Simulation summary

r²SCAN+rVV10 run on 4H SiC(11-20)/cubic SrO(100) interface finished: work of separation (WoS) = 1.83 J m⁻², minimum atom–atom distance between film and substrate = 1.82 Å, interfacial dipole shift = 5.46 eV
r²SCAN+rVV10 run on cubic Au(111)/tetragonal AgInTe2(110) interface, coincidence cell 2 (remark: this method failed a lab check: work of separation) finished: work of separation (WoS) = 0.962 J m⁻²